Simulation summary

r2SCAN gives a neutral magnesium vacancy (V_Mg) in Mg2Si2As3P (space group C2, #5) (Mg-rich conditions) a defect formation energy of 3.8 eV.
r2SCAN predicts that SrSiN2 (space group P2_1/c, #14) has a mass per unit volume of 4.33 g/cm3, an energy relative to competing phases of -90 meV atom⁻¹ and a cohesive energy per atom of 5.40 eV atom⁻¹.
HSE06 predicts that Zn15Pb2Ge13Si2As32 (space group P-4, #81) has a mass per unit volume of 5.29 g/cm3 and an energy relative to competing phases of 36 meV atom⁻¹.
r2SCAN+rVV10 gives CsBaTa3Ru8In2Sn5 (space group Pmmm, #47) an elongation of the Wulff shape of 1.01, a flatness of the equilibrium crystal shape of 8.81, a proportion of the equilibrium particle surface occupied by the dominant facet type of 82 %, an area-weighted mean surface energy from the Wulff construction of 0.36 J/m² and a sphericity of the Wulff shape of 0.46.
r2SCAN gives the (130) facet of Ti2GeSi3 (space group C2, #5) a r2SCAN-calculated energy of nondissociative adsorption of H2O of -1.12 eV.
HSE06 predicts that BeCN2 (space group Cmc2_1, #36) has a computed bandgap of 2.0 eV.
r2SCAN gives Zr2Pb (space group P6_3/mmc, #194) a mass per unit volume of 9.43 g/cm3, an energy relative to competing phases of 32 meV atom⁻¹, a cohesive energy per atom of 5.03 eV atom⁻¹ and an electronic DOS g(EF) of 0.33 per eV per atom.
r2SCAN gives Zr8Ge8Sb3AsTe4 (space group Cmm2, #35) a magnetic moment of 0.0 Bohr magnetons per atom.